Compound	Space group	System	Method	Remark	Result
bare molybdenum (110) substrate	-	band of the symmetric Mo-N stretch of N bonded to C and three Mo (mixed with the motion of the slab's own bonds; one mode per cell) at the reacting site after the step NMe2* → NMe* + CH3* (earlier: NMe2 is adsorbed alone), cell area 1.1 nm²	rev-vdW-DF2	not checked against measurements; the product may have lower forms	out-of-plane IR intensity per cell 0.1 km/mol
α-alumina	-	rhodium interstitial defect (Rh_i), charge +2, spin 1/2, about Ci symmetry, nucleus: O with 4 Al at 1.90 to 2.10 Å and 1 Rh at 2.01 Å, 2.01 Å from the atom with the most spin, mean of 4 alike	r²SCAN on HSE06 geometries	in a test radical the isotropic part was over 25% off the all-electron value	¹⁷O hyperfine coupling (Axx + Ayy + Azz)/3 -11.2 MHz; anisotropic part b of the ¹⁷O hyperfine interaction (A∥ = a_iso + 2b) -2.57 MHz
gaseous FeH2(CO)2	-	name: dicarbonyldihydridoiron	binary-encounter-Bethe (BEB) theory on G0W0 levels//ωB97X-D3(BJ)	not checked against measurements	total cross section for ionization by electron impact at 10 eV 0.0828 Å²; total cross section for ionization by electron impact at 12 eV 0.643 Å²; total cross section for ionization by electron impact at 15 eV 1.61 Å²; total cross section for ionization by electron impact at 20 eV 3.53 Å²; total cross section for ionization by electron impact at 30 eV 6.77 Å²; total cross section for ionization by electron impact at 50 eV 9.67 Å²
hafnium interstitial in amorphous Ni60Nb40	-	seeded in the largest open-volume sites and relaxed, site-averaged	PBEsol on r²SCAN geometries	not checked against measurements; a learned potential made the glass	E_sol vs. bulk Hf 0.64 eV; saddle-point energy of the lowest-barrier hop relative to bulk Hf 2.59 eV
Aurivillius-phase strontium bismuth tantalate	Cmc21	gallium atom occupying a tantalum lattice site (GaTa)	HSE06	-	most positive stable charge 2 e; lowest stable charge state q -2 e
Cu2Al3	P-3m1	interstitial O next to a vacancy of Al, vacancy on the 1a Al site	r²SCAN + defect scattering theory	not checked against measurements; only metastable, as the same atoms are lower as a pair	direction-averaged residual resistivity per atomic percent in the dilute limit 31.0 μΩ cm per at.%; specific residual resistivity along the a axis (dilute limit) 27.6 μΩ cm per at.%; out-of-plane (c-axis) residual resistivity per at.%, dilute limit 37.7 μΩ cm per at.%
gaseous S(OtBu)2	-	name: bis(tert-butoxo)sulfur	G0W0@ωB97X-D3(BJ)//ωB97X-D3(BJ)	-	EB of occupied level 1 (numbered from the HOMO, degenerate levels grouped) 8.3 eV; EB of occupied level 2 (numbered from the HOMO, degenerate levels grouped) 10.4 eV; EB of occupied level 3 (numbered from the HOMO, degenerate levels grouped) 10.5 eV; EB of occupied level 4 (numbered from the HOMO, degenerate levels grouped) 11.8 eV; EB of occupied level 5 (numbered from the HOMO, degenerate levels grouped) 12.6 eV; EB of occupied level 6 (numbered from the HOMO, degenerate levels grouped) 13.1 eV
gaseous Ni(OMe)	-	name: methoxonickel	binary-encounter-Bethe (BEB) theory on G0W0 levels//ωB97X-D3(BJ)	not checked against measurements	peak total electron-impact ionisation cross-section 9.70 Å²; incident electron energy at maximum ionization cross section 95 eV